r²SCAN gives a Ga atom (bonded to 4 O; 3.18 Å from the defect) at an O vacancy (charge 0; the missing O was bonded to 1 Ga and 2 Zn; nearest metals Ga at 1.5 Å, Zn at 1.5 Å, Zn at 2.2 Å, Ga at 3.2 Å and Ga at 3.6 Å) in amorphous-phase InGaZnO<sub>4</sub> (remark: such values missed their lab check; a learned potential made the glass) a ⁷¹Ga quadrupole coupling constant (C_Q) of -26.3 MHz and an electric field gradient asymmetry parameter of 0.34.

HSE06 on r²SCAN geometries predicts that a Ga atom (bonded to 4 O; 2.84 Å from the defect) at interstitial H (charge +1; as a hydroxyl; nearest metals Zn at 2.3 Å, Zn at 2.6 Å, In at 2.6 Å, In at 2.6 Å and Ga at 2.8 Å) in amorphous In-Ga-Zn oxide (In:Ga:Zn = 5:1:3) (remark: such values missed their lab check; a learned potential made the glass; the sign means little, as η is near 1) has a ⁷¹Ga quadrupole coupling constant (C_Q) of -20.2 MHz.

HSE06 on r²SCAN geometries gives a Ga atom (bonded to 4 O at 1.83 to 1.87 Å) (the 4th highest in coupling of 4 such) in amorphous oxide with a metal composition of In:Ga:Zn = 1:4:1 (defect-free, quenched sample 1) (remark: such values missed their lab check; a learned potential made the glass) a ⁷¹Ga quadrupole coupling constant (C_Q) of -15.8 MHz.

HSE06 on r²SCAN geometries gives a Ga atom (bonded to 4 O; 3.71 Å from the defect) at an O vacancy holding one H (charge +1; as H on metal; the missing O was bonded to 2 In, 1 Ga and 1 Zn; nearest metals Zn at 1.9 Å, In at 2.2 Å, Ga at 2.4 Å, In at 2.6 Å and Zn at 3.1 Å) in amorphous In-Ga-Zn oxide (In:Ga:Zn = 2:1:2) (remark: such values missed their lab check; a learned potential made the glass) a ⁷¹Ga quadrupole coupling constant (C_Q) of 10.3 MHz.